Computed values

amorphous Sc2O3, one N2 molecule, at one cell's bottleneck, in a ring of 4 Sc and 4 O atoms, centred 0.56 Å from the nearest atom of the undisturbed glass, closest contact N to Sc 2.19 Å / r²SCAN+rVV10 (remark: a learned potential made the glass; bonds of the glass change; for the intact gas, which may also react with the glass; a lower path may be missing) / hop length: 2.5 Å / largest net atomic displacement in the glass network on barrier crossing: 1.2 Å / ΔE‡ for that one hop from the shallower to the deeper site (coarser settings): 0.23 eV / single-hop migration barrier from the deeper site (coarser settings): 0.82 eV